Crystal, Symmetry, System, Method, Remark, top zone-centre optical mode [cm^-1]
orthorhombic ZnCdMgSe3, #44, -, GGA-PBEsol, without LO-TO splitting, 306
trigonal Mn2Ir7, #162, -, GGA-PBEsol, not the ground state; without LO-TO splitting, 267
Sn3NbN, Pm-3m, -, GGA-PBEsol, without LO-TO splitting, 305
tetragonal CoNb5Si2, #115, -, PET-OMat-S (machine-learned potential), without LO-TO splitting, 304
triclinic C18H10F3NO6S4, #2, at 1 GPa, PET-OMat-S+D3(BJ) (machine-learned potential), without LO-TO splitting, 3151
monoclinic In6N2P3Sb, #6, -, PET-OMat-S (machine-learned potential), without LO-TO splitting, 468
dhcp aluminum, #194, -, EAM (force field), without LO-TO splitting, 313
tetragonal Ru8Cr, #139, -, GGA-PBEsol, without LO-TO splitting, 242
tetragonal SnCuAu2, #123, -, PET-OMat-S (machine-learned potential), without LO-TO splitting, 134
cubic Li7Nb, #225, -, PET-OMat-S (machine-learned potential), without LO-TO splitting, 363
orthorhombic Ga6AsBi5, #21, -, PET-MAD-S 1.6 (machine-learned potential), without LO-TO splitting, 223
rhombohedral ScLuCs2Se4, #166, -, SevenNet-0 (machine-learned potential), without LO-TO splitting, 227
tetragonal CoFeVGe, #99, -, MACE-MPA-0 (machine-learned potential), without LO-TO splitting, 246
monoclinic WAs4, #15, -, GGA-PBEsol, without LO-TO splitting, 298
orthorhombic AgK2Cl, #63, -, r²SCAN, without LO-TO splitting, 170
C23H11F5O2S2, P-1, at 2 GPa, r2SCAN+D3(BJ), without LO-TO splitting, 3292
monoclinic C18H8N4O2, #12, at 4 GPa, r2SCAN+D3(BJ), without LO-TO splitting, 3236
tetragonal ZnPbSbF, #129, -, SevenNet-0 (machine-learned potential), without LO-TO splitting, 178
alpha-niobium dioxide, #88, at 3 GPa, GGA-PBEsol, without LO-TO splitting, 767
Ti5Al3, Cmmm, -, GGA-PBEsol, without LO-TO splitting, 320
Nb3Zn2, I4/mmm, -, GGA-PBEsol, without LO-TO splitting, 237
Pt6Pd5Si, Cmmm, -, PET-OMat-S (machine-learned potential), without LO-TO splitting, 216
tetragonal Al2Mo5Ti, #115, -, EAM (force field), without LO-TO splitting, 383
rhombohedral PtNb, #166, -, GGA-PBEsol, without LO-TO splitting, 181